[r2SCAN0] RuVLiSi (#216): calculated smallest direct gap = 2.291 eV
[evGW0@r2SCAN] ZrLiCsF₆ (#149): calculated smallest direct gap = 11.08 eV